We ran PET-OMat-S (machine-learned potential) on Y2Sc2In2GaN7 (Imm2) (remark: doubtful: the cell and its end members may not have kept one structure) and found that its ΔH_mix relative to Y2Sc2In3N7 (Imm2) and Y2Sc2Ga3N7 (Imm2) is 17.31 meV/atom. When Y2Sc2InGa2N7 (Imm2) is calculated with PBEsol (remark: doubtful: the cell and its end members may not have kept one structure), the ΔH_mix relative to Y2Sc2In3N7 (Imm2) and Y2Sc2Ga3N7 (Imm2) is 1.970 meV/atom.